Task: estimate the r2SCAN meta-GGA result for In on C's site in 3C-SiC (space group F-43m) (charge +2, 3 unpaired electrons).
Answer: isotropic on-site force constant of In 17.2 eV/Å²

Q: What does r2SCAN meta-GGA give for In on Si's site in zinc-blende GeSi (space group F-43m) (ordered model, charge -1)?
A: The isotropic on-site force constant of In is 10.8 eV/Å².

Task: estimate the HSE06 hybrid DFT result for a substitutional indium dopant (In_C) in diamond (carbon) (charge state +1, 2 unpaired electrons) (remark: rough, as its spin state depends on the k-points).
Answer: In self-force constant along the softest principal axis 34.3 eV/Å², on-site IFC of In (intermediate axis) 34.3 eV/Å² and on-site force constant of In along the stiffest direction 49.9 eV/Å²